First-principles data

Compound & Symmetry & Theory & Result \\
\hline
CoAlPaO$_{6}$ & P312, no. 149 & r²SCAN+U & first-neighbor distance r(Co–O) 1.87 Å; first-neighbor distance r(Al–O) 1.89 Å; first-neighbor distance r(Pa–O) 2.19 Å \\
Ag$_{6}$MnSe$_{4}$ & I$\bar{4}$2m, no. 121 & DFT-r2SCAN & first-neighbor distance r(Mn–Se) 2.59 Å; first-neighbor distance r(Ag–Se) 2.68 Å \\
Ge$_{2}$SiF$_{8}$ & C2/m, no. 12 & r²SCAN+rVV10 & first-neighbor distance r(Si–F) 1.68 Å; first-neighbor distance r(Ge–F) 1.88 Å \\
K$_{3}$CeNp$_{3}$S$_{8}$ & R$\bar{3}$m, no. 166 & r²SCAN+rVV10 & first-neighbor distance r(Np–S) 2.79 Å; first-neighbor distance r(Ce–S) 2.80 Å; first-neighbor distance r(K–S) 3.20 Å \\
C$_{16}$H$_{18}$Cs$_{2}$N$_{4}$O$_{12}$V$_{2}$ & P$\bar{1}$, no. 2 & r²SCAN+rVV10 & first-neighbor distance r(O–H) 0.98 Å; first-neighbor distance r(C–H) 1.08 Å; first-neighbor distance r(C–O) 1.29 Å; first-neighbor distance r(C–N) 1.30 Å; closest C–C contact distance 1.38 Å; first-neighbor distance r(V–O) 1.63 Å \\
Ba$_{2}$PdZn$_{7}$ & P$\bar{4}$m2, no. 115 & DFT-r2SCAN & first-neighbor distance r(Pd–Zn) 2.58 Å; closest Zn–Zn contact distance 2.58 Å; first-neighbor distance r(Ba–Zn) 3.46 Å \\
Ba4LaRu3O12 & Cm & DFT-r2SCAN & first-neighbor distance r(Ru–O) 1.90 Å; first-neighbor distance r(La–O) 2.33 Å; first-neighbor distance r(Ba–O) 2.66 Å \\
HfCu & P4/nmm, no. 129 & DFT-r2SCAN & closest Cu–Cu contact distance 2.61 Å; first-neighbor distance r(Hf–Cu) 2.76 Å \\